Calculated properties

Within PBE, a free-standing 2D crystal of BiAsSe₂Te (-1% equibiaxial in-plane strain) (remark: doubtful) is found to have a directional harmonic mean hole mass ⟨1/mh*⟩⁻¹ of 0.696 m0.

Within PBE+U, Ni₂EuGe₄ (#70) is found to have a V/N of 20.4 A^3/atom.